Computed values

When dissociative electron attachment to gas-phase Mo(C2H4)(CO) producing Mo(C2H4)⁻ and CO is calculated with ωB97M-V//ωB97X-D3(BJ) (remark: not checked against measurements; a ground state's spin is unsure; spin-contaminated), the thermochemical threshold at 0 K is 0.53 eV.
We ran ωB97X-D3(BJ) on gaseous MnH(CO)2 (name: dicarbonylhydridomanganese) (remark: a ground state's spin is unsure) and found that its Mn–H distance is 1.668 Å, its center-to-ligand Mn-C separation is 2.040 Å, its ∠C–Mn–C is 96 ° and its ∠C–Mn–H is 132 °.
We ran r²SCAN+rVV10//rev-vdW-DF2 on the surface reaction CH3NC(CH3)N_ads → CH3C(N)NCH2_ads + H_ads on single-crystal Cu(111) (remark: the same calculation in rev-vdW-DF2 missed its lab check) and found that its reaction barrier measured from the adsorbed reactant is 1.20 eV.
We ran TASK on r²SCAN geometries on InP (F-43m) with Mg on 6.25% of the In sites (1.2×10²¹ cm⁻³) (periodic array of neutral dopants, at the undoped r2SCAN+rVV10 lattice, no spin-orbit coupling) (remark: not checked against measurements) and found that its E_VBM − E_F is 0.263 eV and its energy difference between the conduction band edge and the Fermi level (E_c − E_F) is 2.202 eV.
We ran rev-vdW-DF2 on O/Ru(10-15) adlayer system with atomic O (1.35 nm² of surface per periodic cell) (remark: the surface itself rearranges; lies above a mixture of thinner and denser layers in rev-vdW-DF2) and found that its φ (coverage 20.7 nm⁻²) is 6.73 eV and its average net Bader charge on each adsorbate at 20.7 nm^-2 is -0.76 e.
When gas-phase WHCl4 fragmenting into WHCl3 and atomic chlorine is calculated with ωB97M-V//ωB97X-D3(BJ) (remark: not checked against measurements), the BDE at 0 K is 2.81 eV.
We ran HSE06 on Mn substituting for Zn in zincite (ZnO) (charge +1, spin 2, about Cs symmetry, nucleus: O with 1 Mn at 1.90 Å and 3 Zn at 2.02 to 2.07 Å, 1.9 Å from the atom with the most spin) and found that its ¹⁷O A-tensor eigenvalue of smallest magnitude is -0.56 MHz, its principal component of A(¹⁷O) with the second-largest magnitude is -7.88 MHz, its largest-magnitude principal value of the ¹⁷O hyperfine tensor is -9.18 MHz and its core spin-polarisation contribution to A_iso(¹⁷O) is 0.74 MHz.
When Ca/Ti co-substituted wurtzite GaN with cation-site fractions of 16.7% Ca and 16.7% Ti ((0001) film, in-plane biaxial strain +2%, a single quasi-random Ga32Ca8Ti8N48 configuration) is calculated with r²SCAN+rVV10, the cell volume per cation is 25.25 Å^3, the ratio of lattice constants c/a is 1.530, the mean u parameter is 0.3914 and the (σ_xx + σ_yy)/2 with z along the plane normal, tensile positive is 5.5 GPa.